Calculated properties

Mo3NbTi2 [Amm2]; DFT-HSE06 (remark: doubtful: it includes the strain energy of another functional's geometry); formation energy: -0.10 eV per atom
AgCuScY [P4mm]; PET-OMat-S (machine-learned potential); formation energy: -0.28 eV per atom